* C18H12CuN6S4 (space group P-1): r2SCAN+rVV10 electron DOS effective mass 7.8 m₀, effective conduction band density of states (300 K) 5.5e+20 per cm³, splitting between the lowest CB and the next like-spin CB 0.58 eV, exchange splitting between the conduction band minima of the two spin channels 0.62 eV, effective mass of a hole (m*_h) 9.5 m₀, effective hole mass for density of states calculations 5.1 m₀
* monoclinic Sr4PdAg (space group C2/c): DFT (r2SCAN) N(E_F) 0.58 per eV per atom